formula; case; method; remark; result
gaseous NBr; -; PBE0-D3(BJ); -; "N-Br bond length (central atom to ligand) 1.768 Å; intrinsic atomic orbital (IAO) charge of the central N atom -0.30 e; atoms-in-molecules (AIM) charge of the central N atom -0.28 e"
HfO2(001) (monoclinic, clean surface); "O atom (in ClMoO2; bonded to Mo) of reacted MoO2Cl2 (split into ClMoO2 (on Hf and O) and Cl (on Hf)), adsorption density 0.95 nm⁻²"; HSE06 ΔSCF on r2SCAN+rVV10 geometries; "not checked against measurements; the surface is metastable, as it has a lower form; other products may be lower"; O 1s binding energy shift relative to O bonded to Mo in gas-phase MoO2Cl2 -1.97 eV
oxygen vacancy near the a-La2O3/a-SiO2 interface; 0.5 Å into the amorphous La2O3 from interface 1, total charge +1, reaction: H in the O vacancy → the vacancy + H on a nearby anion; HSE06; "one path at one site in one model; may include a change elsewhere in the stack; not checked against measurements"; "forward activation energy 1.26 eV; barrier height for the reverse reaction 0.89 eV; ΔE_rxn 0.37 eV"
Al(CH3CH(CH2)CH3)(MeCp) adsorbed on Al/Sc-terminated Al3Sc(111); -; r2SCAN+rVV10//rev-vdW-DF2; "the same calculation in rev-vdW-DF2 missed its lab check; some starts fell apart, so it may be short-lived"; energy of formation from Al(s), CH4(g) and H2(g) 8.71 eV
aqueous [Ni(C2H2O2S)(H2O)4] complex; "octahedral, triplet, ligand bound by 1 carboxyl O and 1 thiol S; ligand, in any protonation state: thioglycolate"; B3LYP-D4/C-PCM with no outer waters; -; "distance from the most positive H to its bonded O atom 0.971 Å; zero-point energy correction 367.3 kJ/mol; CN(Ni) 6"
the gas-phase ion-pair formation e⁻ + HMe-amd → CH3NC(CH3)NH⁺ (rearranged) + CH3⁻ + e⁻; parent molecule: N,N'-dimethylacetamidine; PBE0-D3(BJ)//ωB97X-D3(BJ); not checked against measurements; thermodynamic threshold (T = 0 K) 9.74 eV
isolated neutral Os–Os atom pair; ΔE = E_pair − ΣE_atom, lowest electronic state identified; scalar-relativistic Hartree-Fock; "not checked against measurements; lacks spin-orbit coupling, which matters here"; "E_int at R = 1.1 Å 178.4 eV; E_int at R = 1.2 Å 108.9 eV; E_int at R = 1.3 Å 66.54 eV; E_int at R = 1.4 Å 40.32 eV; E_int at R = 1.5 Å 24.54 eV; E_int at R = 1.6 Å 15.20 eV"
amorphous Al2O3 with 7.2 OH per nm²; "tetrakis(dimethylamido)hafnium adsorbed on a full inhibitor layer of bis(dimethylamino)dimethylsilane (bound by SiMe2(NMe2)2 + H* → SiC4H12N* + C2H7N; 1.8 per nm²), less one molecule per cell,, 1.11 nm² cell"; transition-state theory on optB88-vdW//r2SCAN+rVV10; "not checked against measurements; crowded by its periodic images; one patch of a glass that a learned potential made; the slab has a lower form; with estimated vibrations"; "Arrhenius Ea for molecular desorption at 250 °C 1.59 eV; decadic logarithm of the molecular desorption rate constant in s⁻¹ at 150 °C 3.3; decadic logarithm of the molecular desorption rate constant in s⁻¹ at 250 °C 6.9; decadic logarithm of the molecular desorption rate constant in s⁻¹ at 350 °C 9.4"
a-SiCN:H (39 at.% H, Si36N22C28H54); one CO2 molecule; r2SCAN+rVV10; "not checked against measurements; the glass is a bond-switching model; for the intact gas, which may also react with the glass"; "median lowest-site insertion energy E_ins (5 cells, free-gas reference, negative = bound) -0.43 eV; zero-point-corrected solution energy at the lowest-energy site (gas-phase reference, negative when bound, median over 5 cells) -0.42 eV"
bare (-111) surface of the monoclinic polymorph of ZrO2; ordered monolayer of the phosphonic acid C11H25O3P (R-PO(OH)2 → RPO3H* + H*, R = undecyl, H* on a surface anion), molecules packed at 4.51 per nm², 2 to a cell; optB88-vdW on rev-vdW-DF2 geometries; "this kind of calculation missed its lab check; such changes were mostly too negative; a proton has passed between the heads, so the equation gives their average form"; vacuum level shift ΔE_vac on coating, excluding band bending -0.82 eV
a-InGaZnO4 cooled at a rate of 3 × 10¹² K/s; "O atom (bonded to 3 In and 1 Zn; 2.52 Å from the defect) at interstitial H (charge -1; as H on metal; nearest metals Zn at 1.8 Å, In at 2.0 Å, Zn at 2.1 Å, Ga at 3.1 Å and Ga at 3.4 Å)"; r2SCAN; "not checked against measurements; a learned potential made the glass; usually not the lowest form at this charge; includes a lasting rearrangement of the glass; without the cell's charged background, about 0.2 eV higher per unit of positive charge; with the core hole its sign may differ"; "O 1s binding energy shift in the initial-state approximation, relative to the O mean in the pristine film -0.15 eV; initial-state contribution to the O 1s binding energy shift, referenced to the same atom with no defect present -0.28 eV"
Rh-on-Rh(111) thermal ALD (Rh(C5H4Et)(cod) → NH3); doses: 10 Pa for 2 s then 100 Pa for 10 s, with 5 s purges, cod: 1,5-cyclooctadiene; a mean-field microkinetic model on optB88-vdW//rev-vdW-DF2 (worse than guessing on published processes); "this model missed its lab check; the model has no sink for the precursor's carbon, so any that stays limits growth; self-limited growth, with solid C favoured"; net Rh GPC at 400 °C 0.68 atoms/nm²